UBa2Rb3Se6 (C2/m)
functional: r²SCAN+rVV10
distance to the convex hull: 0.0 meV atom⁻¹
atomization energy per atom: 4.24 eV atom⁻¹
mass per unit volume: 4.90 g/cc
spin-orbit-corrected formation energy per atom: -1.818 eV atom⁻¹